rMS-RPBEl run on C4 Hf1 Mo1 Ta2(010) slab (C2/m), film thickness 4.7 Å finished: theoretical bandgap = 0.00 eV
optB86b-vdW run on N1 Ti1 Zr1 (Pmmn) finished: theoretical bandgap = 0.00 eV
HSE06 run on Cu2 In4 Sr3(110) slab (C2/m), film thickness 12.9 Å finished: theoretical bandgap = 0.00 eV
r2SCANh run on Cs1 F6 Os1 (R3̄m) finished: theoretical bandgap = 3.24 eV
HISS run on Ga1 Ge1 Pt2 Y1(100) slab (P4/nmm), film thickness 4.1 Å finished: theoretical bandgap = 0.00 eV
HSEsol run on h-BN (P6₃/mmc), isolated sheet, 3 ML finished: theoretical bandgap = 5.56 eV; vs measured: BN (hexagonal, P63/mmc): band gap 5.9 eV (monolayer, 298 K, approximate value)
HISS run on CdO (I4/m), (110) surface, 12.8 Å film finished: theoretical bandgap = 2.52 eV; vs measured: bulk CdO (Fm-3m): optical gap 2.5 eV
HSE06 run on Al1 Cu1 Hf1 Ir1(110) slab (F4̄3m), film thickness 8.8 Å finished: theoretical bandgap = 0.00 eV
PBEsol+SOC run on Al1 Fe3 (Immm) finished: theoretical bandgap = 0.00 eV; vs measured: Al1 Fe3 (Fm-3m): band gap 0 eV (metallic, no gap)
r2SCAN run on Al4 Ga1 In3 N2 P6 (Cm) finished: theoretical bandgap = 0.00 eV
HSE06 run on Zr2FePtAs2 (I-42d) finished: theoretical bandgap = 1.61 eV
HSE06 run on Ga3 Nb1 Ti4(100) slab (I4/mmm), film thickness 6.5 Å finished: theoretical bandgap = 0.00 eV
HSE06 run on Fe5 Si1(101̄0) slab (P3̄m1), film thickness 10.2 Å finished: theoretical bandgap = 0.00 eV
HSE03 run on O2 Sn1 V1(112̄0) slab (R3̄m), film thickness 6.1 Å finished: theoretical bandgap = 0.00 eV
HISS+SOC run on Ca2 O4 Pt1(100) slab (Pbam), film thickness 5.7 Å finished: theoretical bandgap = 1.96 eV
r2SCAN run on LaPtGa2, (001) film, about 9 Å thick (on the ordered crystal's own axes), with In for the outermost Ga finished: theoretical bandgap = 0.00 eV
PBEsol run on Au2 Ho1(001) slab (I4/mmm), film thickness 9.0 Å finished: theoretical bandgap = 0.00 eV
HSE06 run on Au1 Cu3 In8 (P422) finished: theoretical bandgap = 0.00 eV
AM05 run on Bi1 Br1 Sr4 Te2(100) slab (I4/mmm), film thickness 9.9 Å finished: theoretical bandgap = 1.32 eV
PBEsol+DMFT run on alpha-PbCl2-type MnF₂(001) slab, film thickness 13.7 Å (remark: not the ground state; doubtful: the cells may differ in a second way, such as a distortion that only some of them made, so their differences needn't come from the stated change) finished: theoretical bandgap = 6.13 eV; vs measured: bulk MnF2 (phase not stated): band gap 9.9 eV (polymorph uncertain)
HSE06 run on SnTiS2Te2 (Imm2) finished: theoretical bandgap = 0.00 eV
HISS run on La2Ru2Ir2AsP3 (C2) finished: theoretical bandgap = 0.00 eV
PBE0-1/3 run on Cl1 P1 Zn2 (I4̄2d) finished: theoretical bandgap = 4.10 eV
BEEF-vdW run on Cd3 S1 Se1 Te2 Zn1 (Pm) finished: theoretical bandgap = 0.00 eV